First-principles data

| formula | space group | system | method | result |
|---|---|---|---|---|
| InSbTe2 | P2_1/m | 121Sb Mössbauer parameters | r2SCAN+rVV10 | chemical isomer shift of antimony with respect to InSb -5.06 mm/s; signed quadrupole coupling constant (QCC) of Sb -3.64 mm/s; V_zz at the Sb nucleus 8.30 ×10²¹ V/m²; antimony electric field gradient (EFG) asymmetry parameter 0.06 |
| Rh2CrSb | I4/mmm | 121Sb Mössbauer parameters | DFT-r2SCAN | chemical isomer shift of antimony with respect to InSb 3.15 mm/s; signed quadrupole coupling constant (QCC) of Sb 0.13 mm/s |
| TlCoSbCl6 | P312 | 121Sb Mössbauer parameters | r2SCAN+rVV10 | chemical isomer shift of antimony with respect to InSb -10.72 mm/s; signed quadrupole coupling constant (QCC) of Sb -0.67 mm/s; V_zz at the Sb nucleus 1.53 ×10²¹ V/m²; antimony electric field gradient (EFG) asymmetry parameter 0.00 |
| C5H14Cl4N3Sb | P-1 | 121Sb Mössbauer spectrum | r2SCAN+rVV10 | chemical isomer shift of antimony with respect to InSb -7.93 mm/s; signed quadrupole coupling constant (QCC) of Sb 7.66 mm/s; V_zz at the Sb nucleus -17.5 ×10²¹ V/m²; antimony electric field gradient (EFG) asymmetry parameter 0.12 |
| La4Ir2Sb | Cmcm | 121Sb Mössbauer parameters | DFT-r2SCAN | chemical isomer shift of antimony with respect to InSb 1.07 mm/s; signed quadrupole coupling constant (QCC) of Sb 3.08 mm/s; V_zz at the Sb nucleus -7.03 ×10²¹ V/m²; antimony electric field gradient (EFG) asymmetry parameter 0.07 |
| Zr6AuSb2 | P-62m | 121Sb Mössbauer spectrum | DFT-r2SCAN | chemical isomer shift of antimony with respect to InSb 2.18 mm/s; signed quadrupole coupling constant (QCC) of Sb -1.48 mm/s; V_zz at the Sb nucleus 3.38 ×10²¹ V/m²; antimony electric field gradient (EFG) asymmetry parameter 0.00 |
| FrRb2Au3Sb2 | R-3m | 121Sb Mössbauer spectrum | r2SCAN+rVV10 | chemical isomer shift of antimony with respect to InSb 0.84 mm/s; signed quadrupole coupling constant (QCC) of Sb -0.16 mm/s; V_zz at the Sb nucleus 0.37 ×10²¹ V/m²; antimony electric field gradient (EFG) asymmetry parameter 0.00 |
| La6SbSe3S2 | C2/m | 121Sb Mössbauer spectrum | r2SCAN+rVV10 | chemical isomer shift of antimony with respect to InSb 1.12 mm/s; signed quadrupole coupling constant (QCC) of Sb -0.49 mm/s; V_zz at the Sb nucleus 1.11 ×10²¹ V/m²; antimony electric field gradient (EFG) asymmetry parameter 0.15 |